Calculations on CsBa$_{2}$AgHg$_{2}$Te$_{2}$Se$_{2}$F$_{2}$(010) surface (Cm) with r2SCAN yield a surface energy σ of 0.23 J/m^2. With r2SCAN, we obtain for SrY$_{2}$Rh$_{9}$(01-15) surface (R-3m) a surface energy σ of 1.85 J/m^2.